First-principles data

According to DFT-PBEsol, rhombohedral Mo$_3$Nb$_2$ in R$\bar{3}$m has a V/N of 16 Å³/atom.
At the DFT-HSE06 level, Mg5ZnSe3Te3 in P3m1 (remark: doubtful: it includes the strain energy of another functional's geometry) shows an E$_{form}$ of -1.1 eV atom⁻¹.
According to DFT-PBEsol, monoclinic ScOF in P21/c (+1% biaxial strain in the (001) plane) has a strain energy of 1.916 meV atom⁻¹ and an average in-plane stress (tensile positive) of 2.763 GPa.
At the HSE06+D3(BJ) level, trigonal Mo$_3$S$_2$Se$_6$W in P3m1 (remark: doubtful: it includes the strain energy of another functional's geometry) shows an E$_{form}$ of -0.8 eV atom⁻¹.
According to DFT-PBEsol, rhombohedral Cl$_6$InNa$_3$ in R3 (at p = 4 GPa) has a calculated band-gap energy of 3.9 eV.
According to DFT (LDA), h-boron nitride in P6$_3$/mmc (-1.2% axial strain in the [1$\bar{1}$00] direction) has a strain energy of 3.493 meV atom⁻¹ and a σ (uniaxial, tension positive) of -10.51 GPa.
According to DFT-r2SCAN, monoclinic As$_3$Ge$_2$Hg$_2$P in C2 ((001) plane strained biaxially by +0.5%) has a unit-cell parameter a of 8.415 angstrom, a b lattice parameter of 11.31 angstrom, a c-axis lattice parameter of 8.344 angstrom, a volumetric mass density of 6.708 g/cm³, a mean nearest-neighbour (NN) spacing of 2.458 angstrom and a distance from arsenic to the closest atom in its first coordination shell of 2.441 angstrom.
According to DFT-r2SCAN, LaPtAuZn2 in P4/nmm has an E$_{form}$ of -0.8 eV atom⁻¹.
At the PET-OMat-S (machine-learned potential) level, tetragonal Cr$_2$CuNi in P4/mmm shows a G$_H$ of 79.87 GPa, a VRH Young's modulus of 212.8 GPa, an ω$_{max}$(Γ) of the simulation cell of 291.2 cm⁻¹ and a Poisson's ratio (Voigt–Reuss–Hill average) of 0.332.
At the DFT-r2SCAN level, tetragonal Cr$_4$Fe$_2$Ni$_3$Pt in P4mm (remark: doubtful: it relaxed to a cell whose proportions differ from the given one's by over 8%) shows an E$_{form}$ of 0.2 eV atom⁻¹.
According to HSE12s, trigonal Hf$_2$SeTe$_5$Zr in P3m1 has a calculated band-gap energy of 0.0 eV.
At the PBE0 level, anatase (titanium(IV) oxide) (biaxially strained by -3% in the (001) plane, cell otherwise fixed) shows a calculated E$_g$^dir of 5.050 eV. In the lab, unstrained TiO2 (anatase, I41/amd) shows a smallest direct gap of 3.5 eV.
According to PET-OMat-S (machine-learned potential), orthorhombic AsGa$_6$Sb$_5$ in Pmm2 has a Debye temperature from elastic constants of 254.0 K.
According to DFT-PBEsol, orthorhombic Pb$_4$S$_7$Sn$_3$ in Imm2 (-1.5% axial strain in the [100] direction) has a calculated band-gap energy of 0.0 eV.
According to DFT-r2SCAN, monoclinic Pd$_3$Se$_4$ in C2/m has a distance from palladium to the closest atom in its first coordination shell of 2.530 angstrom and a maximum distance from Pd to its first-shell neighbors of 2.943 angstrom.
At the rev-vdW-DF2 level, monoclinic B$_3$InN$_4$ in Cm shows a calculated band-gap energy of 0.2 eV.
At the DFT-PBEsol level, BaSr2CdTe4 in P2/m shows an E$_{form}$ of -1.3 eV atom⁻¹.
At the DFT-r2SCAN level, orthorhombic Au$_2$V in Immm (remark: not the ground state; doubtful: it relaxed to a cell whose proportions differ from the given one's by over 8%) shows a density of electronic states g(E) within roughly 0.2 eV on either side of the Fermi level of 0.647 states/eV per atom, an average Fermi velocity of 3.514 10⁵ m/s, a spin polarisation near the Fermi level of 53.48 %, a G$_H$ of 42.22 GPa, a VRH Young's modulus of 114.9 GPa and a maximum local spin moment of 2.119 μ_B.
At the DFT-HSE06 level, orthorhombic Bi$_2$CsNaO$_{12}$Ti$_4$ in Amm2 shows a calculated E$_g$^dir of 4.222 eV.
At the DFT-r2SCAN level, trigonal Ba$_2$CaSb$_2$ in P$\bar{3}$m1 shows an elastic constant C$_{13}$ of 17.48 GPa, an elastic constant C$_{33}$ of 47.16 GPa, an elastic constant C$_{44}$ of 15.62 GPa, a Poisson's ratio (Voigt–Reuss–Hill average) of 0.362, an aggregate compressional wave velocity V$_P$ of 3.002 km/s and a S-wave velocity of the polycrystalline material of 1.395 km/s.
At the DFT-r2SCAN level, tetragonal As$_4$In$_5$P in I4/mmm shows an E$_{form}$ of -0.1 eV atom⁻¹.
At the DFT (LDA) level, hexagonal tellurium disulfide in P6$_3$/mmc (remark: doubtful: it includes the strain energy of another functional's geometry) shows an energy difference ΔE with respect to the P212121 phase of 90.60 meV atom⁻¹.
According to PET-MAD-S 1.6 (machine-learned potential), SiSn in P3m1 (-0.75% biaxial strain in the (0001) plane) has a strain energy of 1.176 meV atom⁻¹ and an average in-plane stress (tensile positive) of -0.932 GPa.
At the PBEsol+SOC level, WC-type vanadium(IV) carbide shows a total magnetic moment per atom of 0.3 μ_B/atom.